Simulation summary

thallium astatide(001) surface [Fm3̄m], 7.0 Å thin film by DFT (LDA) (remark: doubtful: the k-points may have missed a band edge, or a crossing of bands) -> ionization energy 5.47 eV
Mg2Cd3S5 [R-3m], (11-20) surface, 7.5 Å film by DFT (LDA) -> ionization energy 5.44 eV
MgLa2MnO6 [R-3], (11-20) surface, 11.0 Å film by HISS -> ionization energy 7.60 eV
BaCaCdAsBi(110) surface [Cmc2₁], 8.9 Å thin film by SCAN+rVV10 -> ionization energy 3.48 eV
LiHTe(110) surface [Pmc2₁], 3.7 Å thin film by r2SCAN+D4 -> ionization energy 5.48 eV
Bi₂Sb₄Se₄Te₅ [Cm], atomically thin sheet, 1 layer thick by rVV10 (remark: doubtful) -> ionization energy 5.27 eV
Sc₂InN₃(010) surface [C2/c], 14.4 Å thin film by DFT (LDA) -> ionization energy 4.30 eV
Sr2Au2PAs [P-6m2], (11-20) surface, 4.4 Å film by optB88-vdW -> ionization energy 3.85 eV
In₃NAsSb(010) surface [Cm], 8.2 Å thin film by r2SCAN+SOC -> ionization energy 5.04 eV
SnTiO₃(010) surface [P2₁/m], 5.6 Å thin film by MS1 -> ionization energy 5.54 eV
BaRhO₆I(112̄0) surface [P312], 7.9 Å thin film by DFT-HSE06 -> ionization energy 6.40 eV
Pb4GeTe5 [I4], (110) surface, 14.2 Å film by vdW-DF2 -> ionization energy 4.88 eV
Al₂Si₂O₇(010) surface [P2₁/c], 4.7 Å thin film by DFT-PBEsol -> ionization energy 7.42 eV
Ga₅NAs₄(100) surface [Imm2], 7.7 Å thin film by r2SCAN+SOC -> ionization energy 5.45 eV
CdZn₂Se₃, neutral zinc on the cadmium site in a sheet, 36-atom simulation cell by DFT-r2SCAN -> ionization energy 6.30 eV
In₂TeS(110) surface [Pmn2₁], 15.6 Å thin film by DFT-r2SCAN -> ionization energy 5.44 eV
InAl3P2As2 [R3m], (11-20) surface, 6.0 Å film by DFT-PBEsol -> ionization energy 5.44 eV
Cs₂GeI₄(100) surface [I4/mmm], 14.5 Å thin film by DFT (LDA) -> ionization energy 4.81 eV
GaAlP₂(112̄0) surface [R3̄m], 9.6 Å thin film by r2SCAN+D4 -> ionization energy 5.34 eV
Cs2NiH4 [I4/mmm], (100) surface, 12.2 Å film by HSEsol -> ionization energy 4.12 eV
Pb₄SnS₅(110) surface [I4/m], 19.7 Å thin film by EV93 -> ionization energy 3.57 eV
NH₄At(110) surface [P4̄3m], 9.2 Å thin film by DFT-r2SCAN -> ionization energy 5.06 eV
Ga₃AlSeTe₅(010) surface [Cm], 8.3 Å thin film by r2SCAN+rVV10 -> ionization energy 5.56 eV
BaCdBiF(100) surface [P4/nmm], 6.9 Å thin film by GAM -> ionization energy 2.80 eV
nickel selenite(100) surface [Pnma], 5.8 Å thin film by HISS (remark: not the ground state) -> ionization energy 8.26 eV
LiBa₂AgP₂(112̄0) surface [P6̄m2], 6.7 Å thin film by WC -> ionization energy 2.81 eV
gallium selenide, sulfur replacing selenium (site 1 of 3) in a sheet, 1/18 substitution by HSEsol -> ionization energy 6.09 eV
Ca3SnSe4 [P4/mmm], (110) surface, 8.8 Å film by DFT-HSE06 -> ionization energy 4.21 eV
AgOF, (010) slab, with a thickness of about 10 Å, orientation given in the ordered crystal's own axes by DFT-r2SCAN (remark: doubtful: the cell's symmetry or starting geometry may have kept it from a lower structure) -> ionization energy 5.70 eV
K₂S₂O₅(010) surface [P2₁/m], 6.1 Å thin film by DFT-r2SCAN -> ionization energy 5.78 eV
Ga₂Al₂AsSb₃(010) surface [Cm], 6.4 Å thin film by DFT-HSE06 -> ionization energy 5.24 eV
CaV₃O₈(110) surface [C2/m], 14.0 Å thin film by DFT-r2SCAN -> ionization energy 5.30 eV